Relaxed structures from a DFT study of interstitial H at the As core of the 30° Shockley partial in AlAs (F-43m)

They can include metastable forms and reference structures, such as a clean host or a free molecule. Learned potentials proposed many of the starting structures, and made any amorphous part.

The defect in the dipole's cell (Al288As288H, charge -3), relaxed in r2SCAN:
577
Lattice="21.4726 -19.6914 0.9582 20.3661 19.6914 -0.876 0 0 16.0645" pbc="T T T"
As 12.529 9.437 -0.36
Al 12.542 6.962 -0.297
As 26.48 9.41 -0.257
Al 28.782 10.268 -0.347
As 17.235 6.142 -0.199
As 24.202 6.131 -0.185
Al 19.555 6.951 -0.174
Al 26.512 6.957 -0.247
As 19.524 9.408 -0.192
Al 14.862 10.24 -0.249
Al 21.844 10.224 -0.195
As 14.877 12.702 -0.229
As 21.839 12.677 -0.163
Al 17.211 13.514 -0.16
Al 24.158 13.502 -0.207
Al 17.299 3.681 -0.13
As 24.172 15.946 -0.137
As 17.263 15.971 -0.074
Al 19.599 16.802 -0.056
Al 12.948 -2.873 0.191
Al 26.904 -2.872 0.224
As 10.659 -3.713 0.29
As 29.341 -6.961 0.399
Al 10.703 -6.157 0.368
As 31.685 -3.601 0.369
As 8.4 -6.986 0.548
Al 31.668 -6.087 0.48
Al 6.106 -2.866 0.64
Al 34.04 -2.818 0.821
Al 4.038 0.39 0.911
As 6.214 -0.515 1.095
As 41.239 -0.427 1.063
Al 38.958 0.412 1.124
As 34.2 -0.372 1.217
As 4.304 2.848 1.264
Al 6.697 3.573 1.519
Al 34.549 3.758 1.468
As 6.699 6.072 1.506
As 34.591 6.208 1.496
As 32.242 3.023 1.623
Al 9.026 6.927 1.611
Al 29.964 7.02 1.635
As 29.946 9.461 1.64
Al 11.353 10.268 1.625
As 13.735 6.153 1.733
As 11.484 2.849 1.757
Al 13.792 3.687 1.819
Al 27.731 3.684 1.818
As 20.725 6.132 1.84
As 27.674 6.143 1.754
Al 16.059 6.961 1.798
Al 23.039 6.951 1.823
As 16.036 9.423 1.77
As 23.006 9.405 1.809
Al 18.362 10.234 1.815
Al 25.321 10.231 1.76
As 18.369 12.694 1.847
As 25.31 12.678 1.786
As 30.074 -0.435 1.911
As 18.48 2.862 1.896
As 25.43 2.853 1.888
Al 20.791 3.674 1.902
Al 20.695 13.515 1.856
As 20.736 15.972 1.939
Al 23.064 16.815 1.897
As 9.467 -0.455 1.983
As 16.31 -0.411 2.023
As 23.259 -0.433 2.036
Al 11.719 0.394 2.027
Al 18.607 0.404 2.018
Al 25.562 0.396 2.001
As 18.765 -16.815 2.209
Al 21.094 -15.999 2.189
As 18.824 -6.965 2.249
Al 21.141 -6.159 2.249
As 14.118 -3.691 2.204
As 21.079 -3.7 2.17
Al 16.416 -2.867 2.154
Al 23.397 -2.89 2.183
As 21.156 -13.534 2.262
Al 16.536 -12.685 2.299
Al 23.489 -12.729 2.295
As 23.502 -10.262 2.304
As 16.535 -10.229 2.31
Al 18.852 -9.423 2.281
As 25.817 -6.994 2.316
Al 14.172 -6.144 2.284
As 28.094 -3.699 2.274
Al 9.506 -2.892 2.306
Al 30.415 -2.836 2.305
Al 32.203 0.671 2.29
Al 25.835 -9.462 2.373
Al 11.894 -9.418 2.396
As 11.869 -6.972 2.368
Al 28.141 -6.16 2.382
As 30.505 -10.279 2.502
As 32.838 -6.942 2.52
Al 7.255 -6.173 2.584
As 7.23 -3.743 2.623
Al 35.182 -6.155 2.727
As 35.231 -3.693 2.81
Al 37.587 -2.883 2.901
As 2.83 -0.413 2.911
Al 0.553 0.408 3.013
As 37.799 -0.428 3.11
Al 35.506 0.377 3.208
As 35.668 2.86 3.436
Al 33.435 7.027 3.516
As 7.922 2.79 3.571
As 10.22 6.117 3.645
As 31.112 6.262 3.64
Al 10.246 3.637 3.719
Al 31.15 3.83 3.663
Al 12.54 6.961 3.719
As 12.528 9.436 3.656
Al 28.788 10.254 3.667
As 28.896 2.858 3.815
As 17.235 6.142 3.82
As 24.204 6.131 3.829
Al 19.555 6.952 3.843
Al 26.513 6.961 3.766
As 19.527 9.41 3.824
As 26.481 9.413 3.757
Al 14.86 10.245 3.767
Al 21.847 10.23 3.822
As 14.871 12.709 3.789
Al 24.166 13.513 3.809
Al 8.153 0.316 3.879
As 14.985 2.869 3.854
As 21.96 2.85 3.919
Al 17.299 3.682 3.89
Al 24.264 3.674 3.889
As 21.846 12.685 3.852
Al 17.205 13.517 3.858
As 24.188 15.963 3.879
As 19.781 -0.421 4.038
As 26.692 -0.429 4.042
Al 15.145 0.41 4.022
Al 22.083 0.393 4.027
Al 28.993 0.38 3.957
As 17.251 15.976 3.95
Al 19.588 16.806 3.961
As 12.865 -0.42 4.064
As 22.243 -16.819 4.192
Al 17.61 -15.994 4.231
Al 24.597 -16.012 4.22
As 17.591 -3.689 4.172
As 24.578 -3.715 4.216
Al 12.953 -2.875 4.21
Al 19.899 -2.878 4.162
Al 26.896 -2.878 4.249
As 17.678 -13.528 4.295
As 24.65 -13.542 4.307
Al 20 -12.715 4.276
As 20.01 -10.251 4.29
Al 15.373 -9.41 4.323
Al 22.336 -9.445 4.308
As 15.342 -6.958 4.291
As 22.312 -6.983 4.27
Al 24.638 -6.177 4.31
Al 17.652 -6.145 4.251
As 10.669 -3.72 4.313
Al 26.995 -12.753 4.432
As 27.011 -10.275 4.401
As 13.06 -10.218 4.395
As 29.345 -6.956 4.415
Al 10.709 -6.162 4.386
As 31.698 -3.592 4.381
Al 29.34 -9.438 4.488
Al 31.672 -6.082 4.495
As 8.409 -7 4.564
Al 6.137 -2.872 4.691
Al 34.075 -2.849 4.823
Al 3.983 0.42 4.948
Al 32.272 0.672 4.878
As 6.208 -0.452 5.103
As 41.201 -0.421 5.083
As 34.405 -0.44 5.25
Al 38.914 0.412 5.156
As 4.286 2.87 5.273
Al 6.672 3.625 5.503
Al 34.572 3.765 5.464
As 6.686 6.107 5.502
As 34.598 6.214 5.504
As 32.284 3.002 5.643
Al 9.024 6.921 5.628
Al 11.35 10.264 5.642
As 13.725 6.144 5.75
Al 29.961 7.022 5.665
As 29.948 9.458 5.661
As 11.468 2.837 5.766
Al 13.779 3.678 5.837
Al 27.722 3.686 5.807
As 27.67 6.145 5.767
Al 23.04 6.948 5.838
Al 16.05 6.955 5.814
As 16.03 9.417 5.784
As 23.004 9.402 5.824
Al 18.357 10.228 5.83
Al 25.32 10.226 5.776
As 25.306 12.673 5.802
As 18.48 2.86 5.913
As 25.422 2.853 5.9
Al 20.792 3.672 5.919
As 20.725 6.13 5.856
As 18.365 12.686 5.86
Al 20.69 13.509 5.869
As 20.728 15.964 5.948
Al 23.054 16.806 5.909
As 9.417 -0.461 5.966
As 16.319 -0.413 6.044
As 30.273 -0.366 5.957
Al 18.613 0.403 6.035
Al 25.528 0.395 6.027
As 23.235 -0.437 6.056
Al 11.669 0.387 6.055
As 18.754 -16.816 6.228
Al 21.087 -15.999 6.208
As 14.123 -3.694 6.222
As 21.073 -3.702 6.186
Al 16.419 -2.869 6.171
Al 23.39 -2.892 6.201
As 21.155 -13.533 6.281
Al 16.541 -12.681 6.313
Al 23.491 -12.731 6.317
As 23.505 -10.263 6.325
As 16.535 -10.226 6.326
Al 18.852 -9.422 6.298
As 18.821 -6.965 6.265
As 25.827 -6.99 6.337
Al 21.138 -6.16 6.267
Al 14.174 -6.145 6.301
As 28.12 -3.677 6.288
Al 9.504 -2.883 6.322
Al 30.446 -2.798 6.319
Al 25.84 -9.463 6.399
Al 11.895 -9.418 6.415
As 11.872 -6.974 6.387
Al 28.151 -6.145 6.399
As 30.504 -10.284 6.519
As 32.834 -6.946 6.538
Al 7.253 -6.189 6.593
As 7.24 -3.763 6.653
Al 35.176 -6.156 6.753
As 35.215 -3.694 6.85
Al 37.567 -2.876 6.926
As 2.798 -0.426 6.926
Al 0.536 0.41 7.02
As 37.743 -0.416 7.159
Al 7.449 0.247 7.258
Al 35.452 0.442 7.291
As 7.832 2.735 7.508
As 35.664 2.902 7.463
Al 33.434 7.011 7.531
As 31.12 6.211 7.649
Al 10.192 3.556 7.726
Al 31.126 3.762 7.655
As 10.192 6.059 7.659
Al 12.514 6.931 7.735
As 12.516 9.414 7.672
Al 28.787 10.247 7.679
As 28.859 2.88 7.821
As 17.23 6.137 7.834
As 24.201 6.128 7.846
Al 26.512 6.952 7.783
As 19.519 9.403 7.84
As 26.48 9.403 7.771
Al 14.85 10.227 7.783
Al 21.84 10.219 7.837
As 14.869 12.691 7.802
Al 24.152 13.497 7.824
Al 29.022 0.43 7.907
As 21.962 2.849 7.937
As 14.978 2.863 7.867
Al 17.292 3.677 7.904
Al 24.269 3.673 7.907
Al 19.55 6.946 7.858
As 21.833 12.672 7.868
Al 17.202 13.506 7.87
As 24.165 15.939 7.892
As 26.723 -0.421 8.028
Al 15.13 0.404 8.032
As 17.251 15.965 7.956
Al 19.585 16.797 7.972
As 12.852 -0.423 8.075
As 19.778 -0.424 8.06
Al 22.078 0.391 8.052
As 22.24 -16.82 8.208
As 17.588 -3.691 8.191
As 24.583 -3.71 8.229
Al 12.944 -2.875 8.221
Al 19.896 -2.88 8.18
Al 17.615 -15.986 8.254
Al 24.599 -16.025 8.253
As 24.652 -13.555 8.331
As 17.678 -13.521 8.313
Al 20.001 -12.712 8.294
As 20.011 -10.248 8.307
Al 15.369 -9.414 8.34
Al 22.337 -9.444 8.325
As 15.339 -6.961 8.31
As 22.314 -6.98 8.286
Al 24.64 -6.174 8.325
Al 17.649 -6.147 8.269
As 10.663 -3.716 8.334
Al 26.903 -2.872 8.258
As 27.013 -10.298 8.426
As 13.057 -10.23 8.412
As 29.34 -6.963 8.432
Al 10.708 -6.154 8.4
As 31.685 -3.602 8.402
Al 27.004 -12.784 8.468
Al 29.336 -9.446 8.504
Al 31.667 -6.088 8.513
As 8.414 -7.015 8.568
Al 6.098 -2.861 8.684
Al 34.039 -2.818 8.853
Al 4.012 0.333 8.953
As 41.212 -0.431 9.091
As 6.226 -0.506 9.188
As 34.199 -0.372 9.247
Al 38.94 0.413 9.155
As 4.276 2.807 9.298
Al 6.672 3.5 9.519
Al 34.548 3.759 9.5
As 6.696 6.02 9.533
As 34.589 6.209 9.528
Al 9.015 6.901 9.637
As 32.24 3.022 9.657
Al 29.964 7.015 9.668
As 29.947 9.455 9.673
Al 11.346 10.256 9.656
As 11.449 2.797 9.777
Al 13.754 3.66 9.844
As 13.718 6.131 9.762
As 27.674 6.141 9.786
Al 16.043 6.947 9.829
As 16.025 9.411 9.801
As 23 9.394 9.839
Al 18.352 10.223 9.846
Al 25.316 10.214 9.788
As 25.302 12.657 9.812
As 9.377 -0.497 9.935
As 30.074 -0.435 9.944
As 18.476 2.858 9.927
As 25.429 2.852 9.92
Al 20.788 3.67 9.933
Al 27.731 3.683 9.85
As 20.721 6.126 9.871
Al 23.036 6.942 9.854
As 18.356 12.682 9.878
Al 20.681 13.501 9.884
Al 23.037 16.789 9.92
Al 25.561 0.395 10.033
As 20.712 15.957 9.967
As 16.307 -0.413 10.058
As 23.258 -0.434 10.067
Al 11.617 0.319 10.074
Al 18.603 0.401 10.05
As 18.761 -16.816 10.244
Al 21.091 -15.999 10.226
As 14.115 -3.692 10.239
As 21.077 -3.701 10.202
Al 16.412 -2.869 10.189
Al 23.395 -2.89 10.215
As 21.156 -13.534 10.298
Al 16.535 -12.684 10.332
Al 23.491 -12.735 10.334
As 23.503 -10.268 10.342
As 16.533 -10.229 10.343
Al 18.85 -9.423 10.314
As 18.821 -6.966 10.281
Al 21.139 -6.159 10.282
Al 14.169 -6.142 10.318
As 28.093 -3.701 10.307
Al 30.414 -2.837 10.338
Al 32.204 0.67 10.326
Al 25.838 -9.472 10.414
Al 11.892 -9.418 10.429
As 11.867 -6.973 10.403
As 25.818 -7.002 10.353
Al 28.14 -6.162 10.415
Al 9.529 -2.856 10.366
As 30.499 -10.299 10.532
As 32.834 -6.952 10.552
Al 7.257 -6.224 10.593
As 7.264 -3.814 10.603
Al 35.177 -6.16 10.759
As 35.226 -3.698 10.842
Al 37.581 -2.886 10.934
As 2.764 -0.438 10.935
Al 0.508 0.407 11.042
As 37.793 -0.431 11.146
Al 35.501 0.376 11.242
As 35.666 2.86 11.469
Al 33.433 7.027 11.549
As 7.927 2.751 11.598
Al 10.244 3.623 11.74
Al 31.149 3.831 11.697
As 10.215 6.104 11.674
As 31.11 6.263 11.676
Al 12.534 6.953 11.749
As 12.525 9.429 11.687
Al 28.787 10.245 11.701
As 28.895 2.858 11.848
As 17.228 6.134 11.849
Al 26.512 6.957 11.799
As 26.478 9.407 11.789
Al 14.856 10.239 11.799
As 14.867 12.705 11.821
Al 24.141 13.466 11.835
Al 8.263 0.29 11.916
As 14.975 2.864 11.877
Al 17.29 3.675 11.917
Al 24.263 3.672 11.921
As 24.202 6.128 11.861
Al 19.549 6.942 11.873
As 19.516 9.398 11.855
Al 21.836 10.21 11.852
As 21.823 12.659 11.882
Al 17.201 13.512 11.89
As 24.139 15.904 11.9
Al 28.992 0.38 11.989
As 21.959 2.849 11.951
As 17.246 15.972 11.983
Al 19.581 16.801 11.994
As 12.862 -0.426 12.092
As 19.781 -0.422 12.069
As 26.69 -0.43 12.073
Al 15.137 0.406 12.055
Al 22.083 0.392 12.059
As 22.241 -16.825 12.229
As 17.59 -3.69 12.205
As 24.577 -3.716 12.248
Al 12.949 -2.876 12.25
Al 19.898 -2.878 12.194
Al 17.608 -15.995 12.265
Al 24.605 -16.034 12.259
As 24.653 -13.563 12.346
As 17.676 -13.528 12.327
Al 19.998 -12.715 12.309
As 20.008 -10.251 12.323
Al 22.334 -9.446 12.34
As 15.341 -6.958 12.324
As 22.311 -6.983 12.302
Al 24.637 -6.178 12.342
Al 17.651 -6.145 12.284
Al 26.895 -2.878 12.281
As 27.016 -10.31 12.437
As 13.058 -10.218 12.429
Al 15.371 -9.41 12.356
As 29.343 -6.966 12.446
Al 10.707 -6.172 12.426
As 10.672 -3.738 12.36
As 31.697 -3.596 12.413
Al 27.009 -12.8 12.471
Al 29.338 -9.45 12.517
Al 31.67 -6.087 12.527
As 8.406 -7.012 12.595
Al 6.101 -3.047 12.62
As 6.13 -0.607 12.761
Al 34.074 -2.851 12.857
Al 3.929 0.4 12.938
Al 32.271 0.671 12.914
As 41.192 -0.427 13.125
Al 38.907 0.411 13.195
As 34.405 -0.441 13.285
As 4.311 2.832 13.314
Al 34.57 3.764 13.496
As 34.597 6.213 13.537
Al 6.715 3.549 13.558
As 6.701 6.05 13.555
As 32.283 3.003 13.677
Al 9.027 6.916 13.657
Al 29.959 7.026 13.702
As 29.944 9.464 13.702
Al 11.35 10.263 13.672
As 11.471 2.842 13.799
Al 27.721 3.687 13.84
As 13.729 6.146 13.78
As 27.669 6.146 13.801
Al 16.053 6.955 13.845
As 16.031 9.418 13.816
Al 25.319 10.222 13.809
As 25.303 12.668 13.833
As 18.479 2.86 13.942
As 25.422 2.854 13.933
Al 13.783 3.677 13.863
As 20.724 6.129 13.887
Al 23.039 6.946 13.87
As 23.003 9.399 13.857
Al 18.358 10.227 13.862
As 18.364 12.686 13.892
Al 20.69 13.505 13.902
Al 23.058 16.791 13.942
As 30.271 -0.368 13.988
Al 20.791 3.672 13.95
As 20.729 15.962 13.979
As 9.385 -0.443 14.071
As 16.325 -0.413 14.072
As 23.235 -0.436 14.088
Al 11.663 0.384 14.067
Al 18.618 0.404 14.066
Al 25.529 0.396 14.059
Al 21.087 -16.001 14.243
As 21.074 -3.701 14.218
Al 16.421 -2.869 14.206
Al 23.39 -2.891 14.232
As 18.753 -16.817 14.261
As 21.154 -13.536 14.313
Al 16.54 -12.681 14.345
Al 23.491 -12.734 14.347
Al 18.85 -9.422 14.33
As 18.82 -6.965 14.297
Al 21.138 -6.159 14.298
Al 14.174 -6.146 14.336
As 14.125 -3.696 14.258
As 28.119 -3.68 14.319
Al 9.496 -2.886 14.343
H 6.374 -0.552 14.269
As 23.505 -10.265 14.355
As 16.535 -10.226 14.358
Al 25.842 -9.47 14.424
As 11.873 -6.98 14.426
As 25.827 -6.996 14.366
Al 28.151 -6.148 14.428
Al 30.445 -2.8 14.35
As 30.503 -10.289 14.55
Al 11.894 -9.422 14.452
As 32.834 -6.947 14.569
Al 7.248 -6.187 14.617
As 7.223 -3.757 14.655
Al 35.176 -6.156 14.785
As 35.216 -3.694 14.884
Al 37.569 -2.877 14.961
As 2.827 -0.436 14.959
Al 0.555 0.405 15.046
As 37.745 -0.417 15.2
Al 35.453 0.441 15.327
As 35.664 2.901 15.495
As 7.934 2.785 15.636
Al 33.435 7.009 15.564
Al 31.125 3.764 15.688
As 10.222 6.117 15.695
As 31.12 6.212 15.682
Al 10.258 3.639 15.771
Al 29.022 0.43 15.939
As 14.986 2.869 15.898
As 28.859 2.881 15.854
Al 24.269 3.675 15.939
As 21.963 2.851 15.969
As 12.864 -0.419 16.087
As 19.78 -0.422 16.092
As 26.723 -0.421 16.06
Al 8.164 0.335 16.058
Al 15.146 0.411 16.057
Al 22.081 0.393 16.085
As 22.251 -16.824 16.238
As 17.592 -3.691 16.224
Al 19.9 -2.878 16.212
Al 17.615 -15.986 16.286
Al 24.61 -16.025 16.279
As 17.678 -13.521 16.344
Al 19.999 -12.711 16.325
As 20.011 -10.248 16.338
As 15.342 -6.963 16.343
As 22.314 -6.979 16.315
Al 17.651 -6.147 16.301
As 24.583 -3.709 16.259
As 24.655 -13.554 16.357
As 13.059 -10.233 16.446
Al 15.37 -9.416 16.373
Al 22.336 -9.442 16.353
Al 24.64 -6.172 16.352
Al 27.006 -12.782 16.492
As 27.015 -10.297 16.453
Al 29.337 -9.443 16.533
